Calculated properties

Compound, Space group, System, Method, N(E) within ~0.4 eV of E_F [states/eV per atom]
V13Cr3, "Amm2, No. 38", "neutral point defect H_i, cell size N_atoms = 32", DFT-LDA, 1.310